Simulation summary

Al3La2Pt4Si in P-4m2 | PET-OMat-S (machine-learned potential) | formation enthalpy: -1.12 eV atom⁻¹
Ge4NiPd2Pt in Pm, +4.5% uniaxial strain along [001], other dimensions held | SOGGA | density of states N(E) averaged over approximately EF ± 0.2 eV: 0.327 states/eV per atom | strain energy: 18.42 meV/atom | axial stress under uniaxial loading (tensile positive): 8.414 GPa